Computed values

* a single Co adatom on Cu(111) with Cr in a quarter of its top layer: r2SCAN+rVV10 (remark: not checked against measurements; functionals disagree on its spin; the added element's arrangement is assumed) hopping diffusion barrier in the easiest direction 0.417 eV, barrier for exchange with a surface atom 0.825 eV
* lone Mn adatom on 3% biaxially compressed Rh(111): DFT (PBEsol) (remark: not checked against measurements) hopping diffusion barrier in the easiest direction 0.111 eV
* one Co adatom on 0.25 ML S/Pt(111): RPBE (remark: not checked against measurements; the added element's arrangement is assumed) hopping diffusion barrier in the easiest direction 0.429 eV
* single W adatom on Si-substituted Al(111) (Si in 1/4 of the top layer): RPBE (remark: not checked against measurements; the adatom is metastable, as it's lower once it enters or rearranges the surface; it may sink or react before it hops; the added element's arrangement is assumed) hopping diffusion barrier in the easiest direction 1.189 eV, barrier for exchange with a surface atom 0.076 eV
* W adatom on pseudomorphic 2 ML Rh/Ru(0001): RPBE (remark: not checked against measurements; the added element's arrangement is assumed) hopping diffusion barrier in the easiest direction 0.481 eV